Calculated properties

We ran HSE06 on r2SCAN geometries on an In atom (bonded to 5 O at 2.04 to 2.27 Å) in amorphous InGaZnO4 generated with a cooling rate of 3 K/ps (melt-quench model no. 1, without defects) (remark: such values missed their lab check, which had only other elements; a learned potential made the glass) and found that its QCC C_Q for In-115 is 200 MHz.
When H2O adsorbed on a full inhibitor layer of (dimethylamino)trimethylsilane (bound by SiMe3(NMe2) + H* → SiC3H9* + C2H7N; 2.5 per nm²) on amorphous HfO2 surface with an OH density of 6.7 nm⁻² (in-plane cell area 1.19 nm²) is calculated with transition-state theory on ωB97M-V//r2SCAN+rVV10 (remark: r2SCAN+rVV10 missed its lab check on layers' densities and losses; one patch of a glass that a learned potential made), the Arrhenius activation energy Ea,des for desorption of the intact molecule, T = 250 °C is 0.92 eV, the log10[k_des,mol (s⁻¹)] at 150 °C is 5.6, the log10[k_des,mol (s⁻¹)] at 250 °C is 7.7, the log10[k_des,mol (s⁻¹)] at 350 °C is 9.1 and the log10[k_des,mol (s⁻¹)] at 450 °C is 10.1.
When gaseous VO2F⁺ (doublet, cation of: fluorodioxovanadium) is calculated with ωB97X-D3(BJ), the V partial atomic charge (Hirshfeld) is 1.13 e, the minimum Hirshfeld atomic charge q(O) is -0.05 e, the max. Hirshfeld charge on one O atom is 0.02 e, the F partial atomic charge (Hirshfeld) is -0.10 e, the integrated spin density on the V atom (Hirshfeld partitioning) is -0.26 and the minimum Hirshfeld spin population on any O atom is 0.35.
We ran r2SCAN+rVV10 on a 5-layer stack of BN in Ab Bc Cb Ba Ac stacking (stacking listed bottom to top, anions in uppercase) and found that its distance between neighboring atomic planes at the interface of layers 1 and 2 from the bottom is 3.278 Å, its distance between neighboring atomic planes at the interface of layers 2 and 3 from the bottom is 3.273 Å, its distance between neighboring atomic planes at the interface of layers 3 and 4 from the bottom is 3.261 Å and its distance between neighboring atomic planes at the interface of layers 4 and 5 from the bottom is 3.277 Å.
When a single Mo adatom on one layer of pseudomorphic Co on Cu(100) is calculated with transition-state theory on r2SCAN+rVV10 with PBEsol's prefactor (remark: not checked against measurements; the adatom is metastable, as it's lower once it enters or rearranges the surface; the added element's arrangement is assumed; the prefactor is assumed, and may be tenfold off), the kex per path, adatom ↔ surface atom (T = 25 °C) is 0.0011 s⁻¹, the kex per path, adatom ↔ surface atom (T = 100 °C) is 1.3 s⁻¹, the kex per path, adatom ↔ surface atom (T = 250 °C) is 3900 s⁻¹ and the kex per path, adatom ↔ surface atom (T = 400 °C) is 340000 s⁻¹.
When the Si_Ga–N_i complex in gallium nitride (GaN) (charge 0, atom: N with 1 N at 1.44 Å, 1 Si at 1.66 Å and 1 Ga at 1.86 Å, part of the defect) is calculated with HSE06 ΔSCF on r2SCAN geometries (remark: such values missed their lab check), the ΔEB(N 1s) relative to the perfect crystal is -0.30 eV.
We ran r2SCAN ΔSCF on r2SCAN+rVV10 geometries on an O atom (in C3H9O3Si; bonded to 2 O) of the adsorbed product of the step O-SiMe3* + O3 → O-SiMe2(CH2-OOOH)* (earlier: SiMe3(NMe2) binds at O-H and loses NMe2 as HNMe2) on α-cristobalite SiO2(101) with 4.9 single silanols per nm² (coverage 0.61 per nm²) (remark: not checked against measurements; the product may have lower forms) and found that its initial-state part of the O 1s shift (relative to O bonded to 2 O in gaseous O3) is -4.54 eV.
We ran detailed balance with unit sticking on r2SCAN+rVV10//rev-vdW-DF2 on Al(N(CH3)2)Cl2 fragment on the aluminum-terminated RuAl(100) surface (remark: the same calculation in rev-vdW-DF2 missed its lab check on binding energies) and found that its log10(kd/s⁻¹) for desorption at 200 °C is -13.0, its log10(kd/s⁻¹) for desorption at 300 °C is -7.5 and its log10(kd/s⁻¹) for desorption at 400 °C is -3.7.
We ran rev-vdW-DF2 on RhH(PF3)2 dissociation into RhH(PF3) and PF3 on the Si-terminated (011) surface of MnP-type RhSi (lattice axes b < a < c) (remark: this method puts whole depositions too far uphill) and found that its surface reaction energy ΔE, each adsorbate in its own cell is 0.26 eV.
We ran optB86b-vdW on a bilayer of α-In2Se3-type In2S3 (fourfold side down) in AbBcA BcCaB stacking (stacking listed bottom to top, anions in uppercase) (remark: not checked against measurements; rough, as the gap is nearly or fully closed; a layer's own planes slip at some shifts, so it may keep its form only by symmetry) and found that its electrostatic potential step Δφ across the slab (vacuum above minus below) is -2601.9 mV, its rigid-layer shear mode frequency is 16.2 cm⁻¹ and its rigid-layer compressional mode frequency is 24.9 cm⁻¹.
We ran LC-ωPBE-D3(BJ)/SMD//B3LYP-D4 with no outer waters on the aqueous conversion of [Ce(C4H4O6)(H2O)6]²⁺ (square antiprismatic, singlet, ligand bound by 1 alcohol O and 1 carboxyl O, protonated at alcohol O and carboxyl O) to [Ce(C4H4O6)(H2O)6]²⁺ (capped square antiprismatic, singlet, ligand bound by 1 alcohol O, 1 alcohol OH and 1 carboxyl O, protonated at carboxyl O and coordinated alcohol O) (ligand, in any protonation state: L-tartrate) (remark: not checked against measurements) and found that its ΔG° at 25 °C is 11.9 kJ/mol.
When the reaction [C4H7O]* + Ru(PhEt)(Et-chd) → [C4H7O]Ru(PhEt)* + Et-chd (Ru(PhEt)(Et-chd) = (1-ethyl-1,4-cyclohexadiene)(ethylbenzene)ruthenium) at a full inhibitor layer of butanal (bound by butanal → C4H7O* + ½ H2; 5.6 per nm²), less one molecule per cell, on bare TiN(100) (1.78 nm² cell) is calculated with optB88-vdW//r2SCAN+rVV10 (remark: not checked against measurements; from a constrained structure, not a true saddle; the true top may be higher), the transition-state energy relative to the separated reactants is 1.88 eV and the activation energy from the adsorbed state is 2.81 eV.
When the gas-phase reaction NiI2 + NH3 → NiI(NH2) + HI is calculated with r2SCAN-D4//PBE0-D3(BJ) (remark: not checked against measurements), the molar enthalpy of reaction, Δ_rH_m, at 298 K is 111.9 kJ/mol.
When θ-CuGa2 (P4/mmm) is calculated with r2SCAN + Boltzmann transport with electron-phonon scattering (remark: this method missed its lab check on Hall coefficients for a constant mean free path), the weak-field ordinary Hall coefficient at 295 K with the magnetic field along the a axis is -1.14 ×10⁻¹⁰ m³/C, the normal Hall coefficient at 295 K in a weak magnetic field parallel to c (negative for n-type conduction) is -0.034 ×10⁻¹⁰ m³/C, the orientation-averaged normal Hall coefficient at 295 K (low field, negative for n-type conduction) is -0.769 ×10⁻¹⁰ m³/C and the lattice-scattering-limited Hall mobility at 295 K based on averages over directions is 11 cm2/V·s.
When LaPd2Ga intermetallic (Pnma) (r2SCAN-optimized geometry, lattice parameters a > b > c) is calculated with HSE06 hybrid DFT, the specific Sharvin conductance, (001) plane is 0.277 ×10¹⁵ S/m², the specific Sharvin conductance, (100) plane is 0.282 ×10¹⁵ S/m², the specific Sharvin conductance, (010) plane is 0.348 ×10¹⁵ S/m², the specific Sharvin conductance, (110) plane is 0.327 ×10¹⁵ S/m², the specific Sharvin conductance, (101) plane is 0.283 ×10¹⁵ S/m² and the specific Sharvin conductance, (011) plane is 0.314 ×10¹⁵ S/m².
We ran r2SCAN+rVV10 on a SrTiO3–CaZrO3 perovskite superlattice with (110) orientation (1 and 1 cation planes in turn, stress-free, space group Ccc2, pseudocubic axes a ≤ b) (remark: not checked against measurements; omits the quantum motion that keeps real SrTiO3 non-polar) and found that its mean Ti polar displacement ⟨ua⟩ is 0.000 Å, its average polar displacement of Ti along b is 0.000 Å and its average polar shift of Ti in the c direction is 0.233 Å.